Calculated properties

[DFT (r2SCAN)] TaW2 (space group Fmmm), Ta_W^×, supercell size: 36 atoms, chemical potential limit: W-rich: defect formation energy = 0.2 eV
[PBE+D3(BJ)] Hf2SSe2Te (space group P3m1), Te_i^×, 24-atom supercell (remark: doubtful): density of states within about 0.4 eV of the Fermi level = 0.163 states/eV per atom
[DFT-PBEsol] Ti3Nb3Bi2 (space group R32) (remark: without LO-TO splitting): top optical phonon = 240 cm⁻¹
[DFT-PBE] hexagonal CrSi2, Sn_Si, 1 out of 18: calculated widest gap near the Fermi level = 0.253 eV, calculated gap between filled and empty levels = 0.253 eV [expt.: undoped CrSi2 (C40, P6222): band gap 0.35 eV (single crystal)]
[DFT-PBEsol] RbInTe2, film, in (101) orientation,, thickness ≈ 8 Å, Cs substituted for the outermost Rb: ionization potential = 4.4 eV
[DFT-PBEsol] Zn3CdTeSe2S (space group Cm): hole mass (harmonic mean over directions) = 0.220 m_e, energy of mixing from Zn4TeSe2S and Cd4TeSe2S in the P-42m structure = 11.29 meV/atom
[CHGNet 0.3.0 (machine-learned potential)] fcc Cu(110) slab, t_film = 6.3 Å: surface energy = 1.1 J/m² [expt.: Cu (Fm-3m): mean surface energy 1.67 J/m² (solid-vapour, used for boundary data at 1065 C)]
[r2SCAN+D3(BJ)] Hf2TiS6 (space group C2/m), sheet, 1 layer: ionization potential = 6.5 eV